According to ωB97M-V/SMD//B3LYP-D4, the sixth intermediate in the aqueous cleavage of the Si-N bond of Si(NH2)2-NH in the ring Si(NH2)2NH(SiH2NH) (a cluster model of silicon nitride) by water (helped by H3PO4) (3 further explicit waters, etchant at 1 mol/L, associative path; at this point: adduct) has a Si-N WBO (bond to leaving group) of 0.33, a central Si atomic charge (IAO) of 1.75 e, a net atomic charge of the leaving N from IAO population analysis of -0.96 e and a Si–O Wiberg index for the newly created bond of 0.71.

At the PBEsol ΔSCF on HSE06 geometries level, an O atom (bonded to 2 Si at 1.65 to 1.67 Å with an angle of 170°; 1.4 Å from the defect's centre; 2.5 Å into the amorphous Si4O5N2 from the interface) at an O vacancy with added F (charge 0; spin moment 1 μB; 2.1 Å into the amorphous Si4O5N2 from the interface) in a stack of Si4O5N2 on Si(001) (remark: atoms' shifts narrowly missed their lab check; one small model of the interface) shows an initial-state O 1s CLS vs. the mean line of the defect-free a-Si$_4$O$_5$N$_2$ interior of 0.63 eV and a final-state contribution to the O 1s core-level shift relative to the mean line inside defect-free amorphous Si$_4$O$_5$N$_2$ of -0.37 eV.

At the r2SCAN on r2SCAN+rVV10 geometries level, the reaction Ge-Se + CH3OH → Ge-OCH3 + H-Se of one molecule with one Ge-Se bond in GeSe glass (typical-bond average, N = 3) (remark: barely checked against measurements; a learned potential made the glass; probably about 0.2 eV too low, to judge by coupled cluster on molecules; many such bonds gave no path; at some sites a higher saddle may lie on the way; at some sites it includes a lasting rearrangement of the glass) shows a barrier height ΔE‡ relative to the infinitely separated molecule and glass of 2.71 eV.

According to HSE06 on r2SCAN geometries, the recoil ejection of H2S from the surface of H-dosed single-layer MoS$_2$, 8.6 H per nm² (H$_2$S recoiling as a unit along the outward normal, bound to the surface by 1 S–Mo bond, its S initially 0.66 Å below the uppermost atom, 1.40 nm² supercell at 0 K) (remark: not checked against measurements) has a ΔE for removal of neutral H$_2$S to infinity (all atoms frozen) of 0.39 eV.

According to RPBE ΔSCF on r2SCAN+rVV10 geometries, a Cl atom (in Cl4Mo; bonded to Mo, and to Au of the surface; one of 2 alike) of the adsorbed product of the step MoCl5 → MoCl4* + Cl* on pristine gold (111) substrate (areal coverage of 0.86 per square nanometer) (remark: its lab check passed, but had no case like this; the real surface's full reconstruction is left out; the product may have lower forms) has an E$_B$(Cl 2p3/2) (E$_F$ = 0, calibrated to one experimental line) of 197.67 eV.

According to ωB97M(2) with measured sublimation enthalpies, the reaction 1/2 [RhCl(CO)2]2(g) + 1/12 B2H6(g) → Rh(s) + 1/6 BCl3(g) + 2 CO(g) + 1/2 HCl(g) (remark: the same calculation in ωB97M-V missed its lab check) has a reaction enthalpy at 298 K of 0.92 eV.

According to r2SCAN molecular dynamics, one impact of a neutral 25 eV He atom on amorphous Si$_3$N$_4$ bearing fluorine and NH in a rearranged geometry (along the normal, straight-in line passing 1.77 Å from H (z = +0.7 Å) and 1.30 Å from N (z = 0), z from the top, slab at 0 K, depth convention positive below the host's highest atom) (remark: one trajectory, not a mean; a learned potential made the glass) has a net potential-energy increase ΔE$_p$ after 11.9 fs of 13.86 eV, a net potential-energy increase ΔE$_p$ after 13.1 fs of 11.89 eV, a net potential-energy increase ΔE$_p$ after 27.5 fs of 12.80 eV, a net potential-energy increase ΔE$_p$ after 42.1 fs of 6.61 eV, a net potential-energy increase ΔE$_p$ after 55 fs of 5.79 eV and a net potential-energy increase ΔE$_p$ after 70.4 fs of 5.93 eV.

At the RPBE//rev-vdW-DF2 level, CHCHCCHC adsorbed on Ir(100) (remark: the same calculation in rev-vdW-DF2 missed its lab check) shows a ΔE$_f$ [CH$_4$(g)/H$_2$(g) reference] of 5.93 eV.

At the G0W0@ωB97X-D3(BJ)//ωB97X-D3(BJ) level, gaseous Te(CF3)2 (name: bis(trifluoromethyl)tellurium) (remark: not checked against measurements) shows an ionization energy of occupied level 2, counted from the highest, degenerate levels grouped of 12.1 eV, an ionization energy of occupied level 3, counted from the highest, degenerate levels grouped of 12.7 eV, an ionization energy of occupied level 4, counted from the highest, degenerate levels grouped of 15.6 eV, an ionization energy of occupied level 5, counted from the highest, degenerate levels grouped of 16.1 eV, an ionization energy of occupied level 6, counted from the highest, degenerate levels grouped of 16.4 eV and an ionization energy of occupied level 7, counted from the highest, degenerate levels grouped of 17.2 eV.

At the r2SCAN on HSE06 geometries level, a Ga$_{Zr}$-N$_{O}$ pair in baddeleyite (zirconium dioxide) (charge +1, spin 1/2, on the O site with 3 Zr at a mean 2.09 Å, about C1 symmetry, nucleus: Zr with 7 O at 2.01 to 2.38 Å and 1 N at 2.95 Å, 2.95 Å from the atom with the most spin) (remark: this charge is never the stable one; the isotropic part is numerically unsure by about 3 MHz; the isotropic part lacks core polarization; in a test radical the isotropic part was over 25% off the all-electron value) shows a ⁹¹Zr isotropic hyperfine coupling constant of -4.66 MHz.

At the r2SCAN+rVV10//rev-vdW-DF2 level, the reaction Co(tmeda)(C2H5)Cl* → Co(tmeda)(C2H4)Cl* + H* on Co(0001) (tmeda: tetramethylethylenediamine) (remark: this method puts whole depositions too far uphill; a bond is so stretched that an adsorbate may be little more than its pieces; its magnetic state may differ from rev-vdW-DF2's) shows a reaction energy for separately adsorbed reactants and products of -0.64 eV.

At the r2SCAN+rVV10 level, 1H-WSe$_2$ monolayer, free-standing, with two side-by-side Se vacancies in the upper Se plane and one Mg atom (adsorbed from above) shows an electrons lost by Mg according to Bader charge analysis of 1.51 e, a site-projected moment of Mg (Hirshfeld scheme) of 0.12 μB, a total magnetisation of 2 μB and a shortest Mg–W distance d$_{min}$ of 2.79 angstrom.

According to HSE06, a P$_{Si}$-N$_{i}$ pair in 4H-silicon carbide (lowest-energy structure taken separately for each charge) (remark: the pair may not be bound; not checked against measurements) has a thermodynamic transition level ε(+2/+1) relative to the valence band maximum at a hydrostatic volumetric strain of -1.5% of 0.142 eV, a thermodynamic transition level ε(+2/+1) relative to the valence band maximum at a hydrostatic volumetric strain of +1.5% of 0.123 eV, a Fermi level above E$_V$ at which the stable charge state changes between +2 and +1, with -2% biaxial strain in the (001) plane of 0.128 eV, a Fermi level above E$_V$ at which the stable charge state changes between +2 and +1, with +2% biaxial strain in the (001) plane of 0.016 eV, a defect level E(+2/+1) − E$_v$ in the most stable orientation, uniaxially stressed along [100] to -1% strain of 0.054 eV and a defect level E(+2/+1) − E$_v$ in the most stable orientation, uniaxially stressed along [100] to +1% strain of 0.104 eV.

According to harmonic transition-state theory on optB88-vdW//rev-vdW-DF2, the reaction AlH3(N(CH3)3)* → AlH2(N(CH3)3)* + H* on Ru(0001) precovered with 2.5 acac per nm² (1.59 nm² cell, acac: acetylacetonate) (remark: the same calculation in rev-vdW-DF2 missed its lab check on clean surfaces' barriers; may be too fast, as any rise to the separated fragments isn't counted) has a log10 k$_f$(200 °C) in s⁻¹ of 12.2, a log10 k$_f$(300 °C) in s⁻¹ of 12.5, a log10 k$_f$(400 °C) in s⁻¹ of 12.6 and a log10(s$_r$) at 300 °C, with s$_r$ the reactive sticking coefficient without blocking by the layer of 0.0.

According to harmonic transition-state theory on RPBE//rev-vdW-DF2, the reaction Si2Cl6* → SiCl2SiCl3* + Cl* on Si-terminated IrSi(011) (axes b < a < c) precovered with 10.2 P per nm² (1.57 nm² cell) (remark: the saddle has no imaginary mode on a rigid slab; DFT didn't follow the whole path) has a log10 of the reaction probability per incident gas molecule at 300 °C of -19.1.

At the LAK on r2SCAN geometries level, an O atom (bonded to 2 In and 2 Zn; 2.70 Å from the defect) at an O vacancy with one H 3.9 Å away (charge -1; as H on metal; the missing O was bonded to 2 In and 1 Ga; the metals nearest to the vacant site are In at 1.6 Å, In at 2.0 Å, In at 2.9 Å, In at 3.5 Å and Ga at 3.5 Å) in reduced-density amorphous InGaZnO$_4$ (ρ = 5.24 g cm⁻³) (remark: such values missed their lab check; a learned potential made the glass; metals trap two of the electrons, and in HSE06 such forms are almost never as stable as charge +1) shows a ¹⁷O NMR quadrupolar coupling parameter C_Q of -2.15 MHz.

At the LDA + Landauer transport level, substitutional Co on the Ni site at the Σ7(321)[$\bar{1}$11] symmetric tilt grain boundary in CsCl-type NiAl (GB solute coverage = 3.26 atoms nm⁻²) (remark: the same calculation in r2SCAN missed its lab check on pure metals' clean boundaries; what a magnetic solute adds depends strongly on the functional; the functionals differ on the solute's moment; may not be converged; its magnetic state is unsure) shows a spin-up areal resistance of 1.78 fΩ m² and a specific resistance of the spin-down channel of 1.78 fΩ m².

According to LDA, rock-salt GaN co-doped with 8.33 at.% Ca and 4.17 at.% Nb (cation basis) (relaxed lattice parameters and positions (zero stress), one Ga$_{42}$Ca$_4$Nb$_2$N$_{48}$ SQS, no configurational averaging) (remark: the same calculation in r2SCAN+rVV10 missed its lab check) has an energy above the wurtzite phase of 655.0 meV per formula unit.

According to r2SCAN+rVV10, Zr_Mo with adjacent adsorbed H in monolayer 2H-MoTe$_2$ without substrate has a q at E$_F$ = E$_{VBM}$ + E$_g$/2 of -1 e.

According to RPBE on rescaled r2SCAN geometries, a single H atom inserted into amorphous W$_{36}$Si$_{14}$N$_{50}$ (in one cell, at the highest saddle of the easiest endless path, with nearby atoms N 1.26, W 1.84, N 2.20 Å away, without zero-point energy) (remark: not checked against measurements; for H in metallic glasses such barriers are mostly above the measured ones; a learned potential made the glass) has a per-atom permeation barrier relative to gaseous H$_2$ of 1.29 eV and an activation energy for diffusion of 1.52 eV.

According to RPBE on rescaled rev-vdW-DF2 geometries, the Al-terminated Al$_3$Ti(110) surface with one Al atom at 4.0 Å depth replaced by Pd (remark: the same calculation in rev-vdW-DF2 missed its lab check on pure metals) has a substitutional energy of Pd at the Al site (μ_Pd and μ_Al from the pure solids) of 0.45 eV.

At the r2SCAN on HSE06 geometries level, a F$_{O}$-V$_{O}$ pair in zirconium silicate in I4$_1$/amd (charge 0, spin 1/2, about Cs symmetry, nucleus: Zr with 7 O at 2.10 to 2.29 Å, 3.01 Å from the atom with the most spin) (remark: not checked against measurements; this charge is never the stable one) shows a quadrupolar coupling constant of ⁹¹Zr of -30.2 MHz.

According to HSE06 on r2SCAN geometries, an O atom (bonded to 3 Ga at 1.86 to 1.90 Å) (the higher in coupling of 2 such) in amorphous Ga-Zn oxide (Ga:Zn = 2:1) (defect-free, quenched sample 6) (remark: such values missed their lab check; a learned potential made the glass) has a ¹⁷O NMR quadrupolar coupling parameter C_Q of 6.51 MHz.

At the r2SCAN level, C$_{O}$ in rutile tin dioxide in P4$_2$/mnm (μ$_{tot}$(q = +4) = 0 μB, μ$_{tot}$(q = +3) = 1 μB, q = +3 in a metastable atomic configuration) (remark: it has rearranged away from the named sites; one charge is never the lowest (negative U); the same atoms are lower as another defect; such barriers missed their lab check, and real ones can be far lower) shows an E$_b$,p (classical, CC diagram, q = +3 before capture) of 0.10 eV.